Calculated properties

formula, functional, "dTS(ad–Ni), shortest, lowest-barrier hop [Å]", hTS of the easiest hop (zero at the clean surface's outermost atom) [Å], Bader partial charge at the lowest-barrier hop's transition state [e], size of the adatom's Hirshfeld spin moment at the activated state of the easiest hop [μB]
individual Ga atom on the (100) surface of Ni, RPBE, 2.39, 2.02, 0.31, 0.10